First-principles data

Q: What does r²SCAN+rVV10 give for Cs2LiAsBr6 (Fm-3m)?
A: The occupied Br 4p band centre relative to the VBM is -1.48 eV.

Task: estimate the r²SCAN+U+rVV10 result for NaBiMnCl₆ (P3̄1c).
Answer: occupied Cl 3p band centre relative to the VBM -2.00 eV

Task: estimate the r²SCAN+rVV10 result for Ba₃Sn₂S₇ (P2₁/c).
Answer: occupied S 3p band centre relative to the VBM -1.53 eV

Q: What does r²SCAN+rVV10 give for K₂PbHgBr₆ (R3)?
A: The occupied Hg 5d band centre relative to the VBM is -5.93 eV, the Br 4p electron count per atom (filled states) is 5.6 and the occupied Br 4p band centre relative to the VBM is -1.74 eV.